Simulation summary

crystal	case	method	remark	¹⁷O C_Q [MHz]
amorphous InGaZnO4 of low density (5.24 g/cm³)	O atom (bonded to 1 In and 3 Zn; 3.08 Å from the defect) at an O vacancy (charge 0; the missing O was bonded to 1 In, 1 Ga and 1 Zn; nearest metals Ga at 1.4 Å, Zn at 1.8 Å, In at 2.2 Å, Zn at 3.0 Å and In at 3.5 Å)	LAK on r²SCAN geometries	such values missed their lab check; a learned potential made the glass	2.17